Computed values

Crystal & Space group & System & Theory & Remark & Result \\
\hline
formation of cyclo[C(CHCH3)CHCHCHCH]* and H* from adsorbed C5H4Et on Ir(111) & - & - & r²SCAN+rVV10//rev-vdW-DF2 & the same calculation in rev-vdW-DF2 missed its lab check & ETS − EIS, with the adsorbed reactant as initial state 0.35 eV \\
the second intermediate in the aqueous cleavage of the Si-O bond of Si(NH2)2(OH)-OSiH3 (a cluster model of silicon oxynitride) by water & - & 3 further explicit waters, in pure water, associative path; at this point: adduct & ωB97M-V/SMD//B3LYP-D4 & - & Wiberg index of the scissile Si–O bond to the leaving group 0.66; intrinsic atomic orbital (IAO) charge on the Si center 1.85 e; IAO partial charge of the leaving oxygen atom -1.03 e \\
t-phase HfO2 (P42/nmc) with 6.25% Gd (cation-site basis) and 1.56% compensating O vacancies (O-site basis) & - & εxx = εyy = -1% referred to the polar phase's (111) plane, this phase's own lowest-energy orientation, one SQS realization, Hf30Gd2O63 & r²SCAN+rVV10 & the tetragonal cell is distorted, and is tetragonal only on average & calculated density 10.379 g cm⁻³; effective polar-mode frequency 243 1/cm \\
interstitial H in amorphous InGaZnO4 of low density (5.24 g/cm³) & - & 168-atom sample no. 8, Fermi level at the conduction band minimum, against ½H2 & HSE06 hybrid DFT & a learned potential made the glass; the activation energy is too high, to judge by measurements & ΔEf(min) + ΔEm(long-range) for charge state +1 0.53 eV \\
wurtzite polymorph of Al0.67Sc0.33N with P substituting for 8.33 of every 100 anions & - & cell and ions relaxed to zero stress, single Al32Sc16P4N44 SQS cell & r²SCAN+rVV10 & - & mean in-plane Born effective charge of Al (plane normal to c) 2.67 e; mean Born dynamical charge of Al along [0001] or [001] (c axis) 2.70 e; mean in-plane Born effective charge of Sc (plane normal to c) 3.05 e; mean Born dynamical charge of Sc along [0001] or [001] (c axis) 3.47 e; mean in-plane Born effective charge of N (plane normal to c) -2.86 e; mean Born dynamical charge of N along [0001] or [001] (c axis) -2.96 e \\
amorphous In-Ga-Zn oxide (In:Ga:Zn = 1:1:2) & - & O atom (neighbours Zn at 1.95 Å (which has 5 O), Zn at 1.96 Å (4 O), Zn at 2.07 Å (4 O), In at 2.20 Å (4 O); 3.38 Å from the defect) at an O vacancy (charge 0; the missing O was bonded to 2 In and 2 Zn; nearest metals Zn at 1.7 Å, In at 1.7 Å, In at 2.3 Å, Zn at 3.0 Å and Ga at 3.5 Å), 1 eV broadening, energy scale calibrated to ZnO's measured peak & r²SCAN with half a core hole & such values missed their lab check; a learned potential made the glass; the structure isn't a minimum in HSE06 & onset energy of the oxygen K-edge NEXAFS spectrum at the 0.25 Mb level 531.75 eV; normalized first moment of the O K-edge XAS spectrum over 528–548 eV 538.73 eV; O K-edge XAS peak position (1st of 2 peaks) 535.4 eV; position of the 2nd of 2 oxygen K-edge absorption peaks 545.1 eV \\
Si2ON2 & Cmc21 & Ti on Si's site & r²SCAN with HSE06 band edges & less sure for a partly filled d or f shell; a charge may not be stable; the host's gap may be too narrow; this method missed its lab check & (1−/2−) charge transition level above the VBM 6.22 eV; (1−/2−) charge transition level below the CBM 0.40 eV \\
surface reaction MoO2F2(ads) + Zn(ads) → MoO2F(ads) + ZnF(ads) on Mo(110) & - & - & rev-vdW-DF2 & the saddle is only one stage's, and another may be higher; a lower path, on which other bonds change too, may exist; the barrier may be too low, as DFT didn't follow the whole path; DFT didn't follow the whole path & breaking Mo-F bond distance at the TS 4.01 Å; dTS(F-Zn), forming bond 1.79 Å; ν‡ (magnitude of the imaginary frequency, fixed slab) 27 1/cm; Q_ads^TS (Bader, net) -1.67 e; zero-point vibrational energy correction to the forward reaction barrier -0.03 eV \\
gaseous HfCp2Br⁻ & - & singlet, anion of: bromobis(cyclopentadienyl)hafnium & PBE0-D3(BJ)//ωB97X-D3(BJ) & - & ΔE_elec(triplet − singlet) 0.08 eV \\
(11-21)[1-100] symmetrical tilt boundary in hexagonal close-packed titanium & - & - & r2SCAN meta-GGA & a lower structure may exist & min. Ti-Ti interatomic distance, d_min 2.73 Å \\
PO on the mixed aluminum/rhodium-terminated RhAl (110) surface & - & - & r²SCAN+rVV10//rev-vdW-DF2 & the same calculation in rev-vdW-DF2 missed its lab check & formation energy E_f with respect to gaseous H2O, PH3 and H2 -1.43 eV \\
Al7BN8 & Cm & aluminum-site magnesium, ordered alloy, Wyckoff position 4b, coordinated by 4 N at an average distance of 1.90 Å & G0W0 from r²SCAN + r²SCAN relaxation energies & the host's gap may be too narrow; not converged with the cell's size; not checked against measurements & (2+/1−) charge transition level above the VBM 1.26 eV \\
Ge in place of one Cu atom 5.4 Å below the Cu(100) surface & - & - & BEEF-vdW on rescaled rev-vdW-DF2 geometries & the same calculation in rev-vdW-DF2 missed its lab check on pure metals & E_f(Ge_Cu) with respect to solid Ge and Cu 0.01 eV \\
Mo-doped m-HfO2 (space group P21/c), 6.25% Mo and 3.12% charge-compensating vacancies on the cation sites & - & cell and ions relaxed to zero stress, single Hf29Mo2O64 SQS cell & HSE06 hybrid DFT & not checked against measurements & shortest lattice parameter of the pseudocubic cell 5.122 Å; intermediate pseudocubic lattice constant 5.166 Å; long-axis lattice parameter of the pseudocubic cell 5.281 Å \\
AbA BcB CaC AbA homostructure of 4 WS2 monolayers & - & bottom-up stacking notation, uppercase anions & optB86b-vdW & not checked against measurements & unit-cell parameter frozen at the single-layer value 3.168 Å; Eb per interface 25.06 meV Å⁻²; potential step (top vacuum minus bottom vacuum) -172.9 mV; out-of-plane polarization P_2D (positive upward) -1.531 pC/m \\
gaseous [(InBr3)2]⁺ & - & doublet, rearranged, cation of: indium tribromide dimer & ωB97X-D3(BJ) & - & zero-point energy EZP 0.155 eV; lowest harmonic frequency 12 1/cm; max. harmonic vib. freq. 330 1/cm \\
gaseous Si(SiMe3)F2 & - & name: difluoro(trimethylsilyl)silicon & ωB97M-V//ωB97X-D3(BJ) & not checked against measurements & VIE 7.56 eV; EA_vert 0.96 eV; adiabatic electron affinity Eea 1.63 eV; vertical detachment energy of the anion 2.07 eV \\
bare W(110) & - & inhibitor layer of butyl(dimethylamino)dimethylsilane (bound by SiMe2(nBu)(NMe2) → SiC8H20N* + ½ H2), 1.48 nm² cell & RPBE//r²SCAN+rVV10 & r2SCAN+rVV10 missed its lab check on layers' densities and losses & incremental reaction energy per molecule from 0 to 0.7 molecules per nm² 0.51 eV; incremental reaction energy per molecule from 0.7 to 1.3 molecules per nm² 0.84 eV; incremental reaction energy per molecule from 1.3 to 2 molecules per nm² 2.00 eV; incremental reaction energy per molecule from 2 to 2.7 molecules per nm² 2.27 eV \\
amorphous indium gallium zinc oxide with an atomic ratio of In:Ga:Zn = 1:3:6 & - & Ga atom (bonded to 4 O; 3.18 Å from the defect) at interstitial H (charge -1; as H on metal; nearest metals Zn at 1.7 Å, In at 1.9 Å, Zn at 2.8 Å, Zn at 2.9 Å and Zn at 3.2 Å) & r2SCAN meta-GGA & not checked against measurements; a learned potential made the glass; usually not the lowest form at this charge; without the cell's charged background, about 0.2 eV higher per unit of positive charge; with the core hole its sign may differ & ΔEB(Ga 1s, initial state) with respect to the pristine-film Ga average -0.22 eV; Ga 1s binding energy shift in the initial-state approximation, relative to the same atom without the defect -0.10 eV \\
elementary step C2H5* → CH3CH* + H* at the Al/Ni-terminated (110) surface of NiAl & - & - & optB88-vdW//rev-vdW-DF2 & not checked against measurements & reaction energy with each species adsorbed separately 0.50 eV \\
Zn in place of one Ti atom 4.2 Å below the Al-terminated γ-TiAl(110) surface & - & indices of the four-atom cell & RPBE on rescaled rev-vdW-DF2 geometries & the same calculation in rev-vdW-DF2 missed its lab check on pure metals & E_f(Zn_Ti) with respect to solid Zn and Ti 0.37 eV \\
B-Nb2O5 & C2/c & Y on Nb's site & HSE06 hybrid DFT & a further charge may be stable & highest stable charge state 0.00 e; lowest stable charge state -2 e \\
Pca2₁ HfO2 with an uncompensated oxygen-vacancy concentration of 1.56% of the O sublattice & - & single-domain (001)-oriented film, 0% biaxial strain, Hf32O63 supercell, axis 1 along the long axis, axis 3 along the polarization referenced to fluorite & DFT-LDA & not checked against measurements & effective d33 of a film clamped by its substrate, along the film normal -4.16 pm/V \\
Si & - & substitutional antimony paired with the fluorine interstitial, charge state 0 & r2SCAN meta-GGA & such values missed their lab check; one k-point can split like atoms by about 0.3 eV; the frozen core may make Si's shifts 10 to 20% too large & Si 2p initial-state CLS (binding-energy scale, perfect-crystal reference) of one atom at a distance of 6.0 Å from the defect centre -0.19 eV \\
silanol-terminated SiO2 (α-cristobalite, (101) face) with 4.9 single ≡Si–OH sites per nm² & - & C atom (in C6H14NSi; bonded to 2 H and 2 C; one of 2 alike) of the adsorbed product of the step O-H* + SiMe3(NC4H8) → O-SiMe2(NC4H8)* + CH4, adsorbed at a surface density of 0.61 × 10¹⁴ per cm² & PBEsol ΔSCF on r²SCAN+rVV10 geometries & not checked against measurements; the product may have lower forms & core-level C 1s binding-energy shift (relative to C bonded to 2 H and 2 C in gaseous SiMe3(NC4H8)) -0.04 eV \\
gas-phase dissociation ZrCl4(SMe2)⁻ → ZrCl4⁻ + Me2S & - & - & ωB97M-V//ωB97X-D3(BJ) & not checked against measurements & E_diss at 0 K 0.54 eV \\
interfacial Si at coincident W(001)/TiN(001) & - & substitution at the most open W site, coverage one solute per 0.80 nm², 8 and 9 surface cells matched, relative rotation 45°, TiN strained -0.2% and -0.2% & r2SCAN meta-GGA & not checked against measurements; an idealized interface, with no sites tried inside the TiN & solute segregation energy, referenced to a substitutional site in bulk W (negative values favour segregation) -0.41 eV \\
amorphous In-Ga oxide (In:Ga = 1:1) & - & O atom (bonded to 3 In and 1 Ga; 3.97 Å from the defect) at interstitial H (charge -1; as a hydroxyl; nearest metals Ga at 2.5 Å, In at 2.7 Å, Ga at 2.8 Å, In at 3.1 Å and Ga at 3.3 Å) & r2SCAN meta-GGA & such values missed their lab check; a learned potential made the glass; it may ionize in a larger cell; metals trap two of the electrons, and in HSE06 such forms are almost never as stable as charge +1; includes a lasting rearrangement of the glass; the sign means little, as η is near 1 & ¹⁷O QCC (C_Q) 3.01 MHz; electric-field-gradient (EFG) asymmetry η 1 \\
gaseous Co(SiCl3)(CO)4⁻ & - & doublet, anion of: tetracarbonyl(trichlorosilyl)cobalt & ωB97X-D3(BJ) & - & zero-point energy EZP 1.013 eV \\
polar o-phase (Pca21) ZrO2 (111) film with 3 layers of metal ions and vacuum on both sides & - & polar direction c, 46 Å² surface cell with 1 F⁻ attached to the positive face and 1 O exchanged for F on the negative face & r²SCAN+rVV10 & not checked against measurements & cation layer 1–2 spacing change vs. bulk (layer 1 at the positive polar face) 0.3 %; cation layer 2–3 spacing change vs. bulk (layer 1 at the positive polar face) -0.5 % \\
amorphous In-Zn oxide (In:Zn = 2:1) & - & O atom (bonded to 3 In; 3.66 Å from the defect) at an O vacancy holding two H (charge 0; as two H on metals; the missing O was bonded to 2 In and 2 Zn; nearest metals In at 2.1 Å, Zn at 2.2 Å, Zn at 2.3 Å, In at 2.3 Å and Zn at 3.3 Å) & r2SCAN meta-GGA & such values missed their lab check; a learned potential made the glass & ¹⁷O QCC (C_Q) 3.98 MHz; electric-field-gradient (EFG) asymmetry η 0.45 \\
polar Pca2₁ phase of HfO2 with 3.12 cat.% Lu and 3.12 cat.% Ta & - & σ = 0, one Hf30LuTaO64 SQS supercell, coherent polarization reversal with polar/spacer layer exchange & DFT (PBEsol) & not checked against measurements; another path to the same state is lower & ferroelectric switching barrier 84.7 meV per formula unit \\